Q: What does r2SCAN give for Ba-site Y in BaSc2ZrO6 (Pmn21) (1 in 4)?
A: The unit cell dimension a is 7.928 Å, the b is 5.787 Å, the cell length c is 5.536 Å, the ⟨d⟩ from the doped site to its 8 NNs is 2.489 Å and the per-atom volume change ΔV/V0 is -1.814 %.

Task: estimate the r2SCAN result for Ga substituting for Ge in Ba2ZrGeO6 (Fm-3m) (1 in 4).
Answer: unit cell dimension a 8.118 Å, ⟨d⟩ from the doped site to its 6 NNs 2.004 Å and per-atom volume change ΔV/V0 1.157 %

Q: What does HSE06 give for Al-site Sb in calcium titanate-type MgAl2O4 (1 in 12)?
A: The unit cell dimension a is 2.821 Å, the b is 9.281 Å, the cell length c is 9.558 Å, the ⟨d⟩ from the doped site to its 6 NNs is 2.200 Å and the per-atom volume change ΔV/V0 is 5.298 %.

Q: What does PBEsol give for Se-site S (site 1 of 2) in MnSe (R-3m) (1 in 12) (remark: not the ground state)?
A: The unit cell dimension a is 3.699 Å, the cell length c is 26.19 Å, the ⟨d⟩ from the doped site to its 6 NNs is 2.501 Å and the per-atom volume change ΔV/V0 is -1.896 %.

Q: What does r2SCAN give for Sb substituting for Te (site 3 of 7) in Cd7ZnSeTe7 (Cm) (1 in 21)?
A: The unit cell dimension a is 7.876 Å, the b is 4.549 Å, the cell length c is 30.05 Å, the ⟨d⟩ from the doped site to its 4 NNs is 2.766 Å and the per-atom volume change ΔV/V0 is -0.155 %.

Task: estimate the r2SCAN result for Ti2Pt2NiCuAl2 (P-4m2).
Answer: unit cell dimension a 4.309 Å and cell length c 6.076 Å

Q: What does r2SCAN give for Se-site As (site 2 of 3) in Cd7Se6Te (I-4m2) (1 in 12)?
A: The unit cell dimension a is 4.352 Å, the cell length c is 43.84 Å, the ⟨d⟩ from the doped site to its 4 NNs is 2.612 Å and the per-atom volume change ΔV/V0 is -0.138 %.

Task: estimate the r2SCAN result for Cd-site Ag (site 2 of 2) in Cd2AlBiO6 (R3) (1 in 8).
Answer: unit cell dimension a 5.355 Å, cell length c 15.01 Å, ⟨d⟩ from the doped site to its 6 NNs 2.329 Å and per-atom volume change ΔV/V0 0.055 %

Task: estimate the r2SCAN result for Ti-site Mo (13-fold site) in ZrTi4Ir (C2/m) (1 in 24).
Answer: unit cell dimension a 9.814 Å, b 4.511 Å, cell length c 5.566 Å, ⟨d⟩ from the doped site to its 13 NNs 2.950 Å and per-atom volume change ΔV/V0 -0.502 %

Task: estimate the HSE06 result for Lu-site Ag in M-type LuTaO4 (25% Ag).
Answer: unit cell dimension a 6.825 Å, b 11.00 Å, cell length c 5.011 Å, ⟨d⟩ from the doped site to its 8 NNs 2.433 Å and per-atom volume change ΔV/V0 0.817 %

Task: estimate the HSE06 result for O-site N (site 2 of 6) in LaTiNbO6 (C2) (1 in 24).
Answer: unit cell dimension a 11.22 Å, b 8.817 Å, cell length c 5.261 Å, ⟨d⟩ from the doped site to its 2 NNs 2.030 Å and per-atom volume change ΔV/V0 0.341 %

Q: What does r²SCAN+rVV10 give for As-site Na (6-fold site) in As2Se3 (C2/m) (1 in 12)?
A: The unit cell dimension a is 13.60 Å, the b is 3.690 Å, the cell length c is 9.653 Å, the ⟨d⟩ from the doped site to its 6 NNs is 2.839 Å and the per-atom volume change ΔV/V0 is -0.521 %.